Task: estimate the DFT-r2SCAN result for the (010) surface plane of monoclinic B$_{4}$Ga$_{8}$O$_{18}$ (Cm, no. 8).
Answer: surface energy 1.30 J/m²

Q: What does DFT-r2SCAN give for Y4CSe3 (I4/mmm)?
A: The formation energy is -1.65 eV per atom.

Task: estimate the r²SCANh result for monoclinic MnN$_{27}$Sc$_{18}$Y$_{8}$ (C2/m, no. 12).
Answer: density 4.90 g/cm³ and energy above competing phases 65 meV/atom

Task: estimate the DFT-r2SCAN result for a dilute solid solution of lead in tetragonal Co$_{8}$Ir (I4/mmm, no. 139).
Answer: heat of solution of Pb 2.12 eV, heat of solution of Pb at saturation 2.12 eV and change of volume by one atom of Pb 5.5 Å³